With MS1, we obtain for NaLi2BrI2 in I4/mmm, tetragonal (under an applied pressure of 2 GPa) a computed E_g of 5.20 eV.
With PET-OMat-S (machine-learned potential), we obtain for Ga4NP2As in P-4m2 a formation enthalpy of -0.26 eV per atom.
With r²SCAN+rVV10, we obtain for Ni5AsTe2 in I4/mmm, tetragonal a DOS within ~0.2 eV of E_F of 0.669 states/eV per atom.
Calculations on K3TaSe3S in Cm, monoclinic with r²SCAN yield a lowest zone-center optical phonon frequency (negative if imaginary) of 46.55 cm-1.
Calculations on γ′-Ni3Al in Pm-3m, cubic (uniaxial strain ∥ [001]: +1%) with PET-OMat-S (machine-learned potential) yield a strain-induced change in total energy of 0.421 meV atom⁻¹ and a uniaxial stress (+ tensile, − compressive) of 1.245 GPa.
With optB88-vdW, we obtain for TiRu3 in Pm-3m a computed E_g of 0.00 eV.
Calculations on Y2AgSn in P4/mmm, tetragonal with PET-OMAD-S (machine-learned potential) yield a Hill shear modulus of 25.55 GPa, a VRH Young's modulus of 67.60 GPa, a C11 of 92.49 GPa, a C12 of 34.93 GPa, a C13 of 58.80 GPa and a C33 of 89.84 GPa.
With GGA-PBEsol, we obtain for Zr4TiNbN6 in P3m1, trigonal a formation enthalpy of -1.79 eV per atom.
Calculations on Cu2ZnCl4 in P-42m, tetragonal with GGA-PBEsol yield a volume per atom of 20.8 Å³ per atom.
With r²SCAN, we obtain for K2TlVSe4 in I-42m (remark: without LO-TO splitting) a highest Γ-point phonon frequency of 374 cm-1.
Calculations on Cs3K2AuSb2 in R-3m, rhombohedral with rVV10 yield a formation enthalpy of -0.56 eV per atom.
Calculations on CsRbInGaO4 in I-4 (at 6 GPa) with PET-MAD-S 1.6 (machine-learned potential) yield a volume per atom of 17.0 Å³ per atom.
Calculations on YScO4 in Cm, monoclinic (under biaxial strain of -1% in the (010) plane) with GGA-PBEsol yield a strain-induced change in total energy of 1.491 meV atom⁻¹ and a mean biaxial stress (tension positive) of -2.041 GPa.
With r²SCAN, we obtain for CsMgAs in P4/nmm, tetragonal (remark: doubtful) a hole conductivity effective mass (directional harmonic mean) of 0.748 m0.
With GGA-PBEsol, we obtain for SrPbS2 in P4/mmm, tetragonal a Θ_D (elastic) of 261.3 K.
With SevenNet-l3i5 (machine-learned potential), we obtain for Sc2PtO2 in I4/mmm a Hill shear modulus of 32.13 GPa, a VRH Young's modulus of 87.80 GPa, a C11 of 154.1 GPa, a C12 of 105.9 GPa, a C13 of 75.17 GPa and a C33 of 163.9 GPa.
Calculations on Mg2Cu3PtZn6 in Imm2, orthorhombic with GGA-PBEsol yield a volume per atom of 14.9 Å³ per atom.
With PET-MAD-S 1.6 (machine-learned potential), we obtain for Rh2Ni2Mg3In in Fmmm, orthorhombic (under biaxial strain of +1.5% in the (100) plane) a volume per atom of 14.8 Å³ per atom.
With LDA, we obtain for ZnVGe in P4/nmm, tetragonal a DOS within ~0.2 eV of E_F of 0.488 states/eV per atom.
Calculations on InB3N4 in P-43m, cubic with HSE06@PBE yield a computed E_g of 4.70 eV.
With LDA, we obtain for Cs2O8IBr in I-4m2 a volume per atom of 18.3 Å³ per atom.
With SOGGA, we obtain for La2PdIrIn4 in Amm2 a formation enthalpy of -0.63 eV per atom.
With GGA-PBEsol, we obtain for Mo2VN3 in Amm2, orthorhombic a longitudinal wave velocity of the polycrystalline aggregate of 8.919 km s⁻¹, a v_t (polycrystal) of 5.148 km s⁻¹ and a Θ_D (elastic) of 806.2 K.
Calculations on Sr2CdI6 in P-31m, trigonal (under an applied pressure of 1.5 GPa) with rev-vdW-DF2 yield a volume per atom of 39.5 Å³ per atom.
With HSE03, we obtain for MgCdSeS in Pmm2 (remark: without LO-TO splitting) a highest Γ-point phonon frequency of 274 cm-1.
Calculations on double perovskite Ba2LuSbO6 with HSE06+BSE yield an index of refraction n at a wavelength of 589 nm accounting for electron-hole attraction of 2.040.
With r²SCAN+D4, we obtain for NaSbO2 in C2/c, monoclinic a volume per atom of 15.1 Å³ per atom.
Calculations on LaLu2Ga2 in I4/mmm, tetragonal with r²SCAN yield a lowest zone-center optical phonon frequency (negative if imaginary) of 60.99 cm-1.
With GGA-PBEsol, we obtain for W3Nb in Pm-3n, cubic a ρ(300 K) of 38.6 μΩ-cm.
Calculations on Ga2S3 in Imm2, orthorhombic with r²SCAN yield a Hill shear modulus of 26.14 GPa, a VRH Young's modulus of 63.52 GPa, a VRH Poisson's ratio of 0.215, a longitudinal wave velocity of the polycrystalline aggregate of 4.486 km s⁻¹ and a v_t (polycrystal) of 2.702 km s⁻¹.
With GGA-PBEsol, we obtain for ordered Cd0.2Hg0.4Zn0.4S in R3m, rhombohedral a m_e* of 0.07 m0.
Calculations on CsC2O2 in C2/m, monoclinic (uniaxial strain ∥ [010]: +2.4%) with r²SCAN yield a static dielectric constant κ of 6.0.